compound	symmetry	system	functional	result
PbO2 (lead(IV) oxide)	Pnma, no. 62	+3% uniaxial strain parallel to [010]	r2SCAN	E_strain 3.996 meV atom⁻¹; applied uniaxial stress (σ > 0 for tension) 3.255 GPa
keatite (silicon dioxide)	P43212, no. 96	+0.75% uniaxial strain parallel to [001]	non-SCC DFTB (tight binding)	E_strain 0.032 meV atom⁻¹; applied uniaxial stress (σ > 0 for tension) 0.109 GPa
N1 Y5	R-3m, no. 166	uniaxial [1-100] strain of -2.25%, laterally clamped	PET-OMAD-S (machine-learned potential)	E_strain 4.407 meV atom⁻¹; applied uniaxial stress (σ > 0 for tension) -2.495 GPa
WSi2 (tungsten disilicide)	Pnma, no. 62	(001) plane strained biaxially by -0.8%	PET-OMat-S (machine-learned potential)	E_strain 2.419 meV atom⁻¹; half-trace of the in-plane stress tensor (compression negative) -3.433 GPa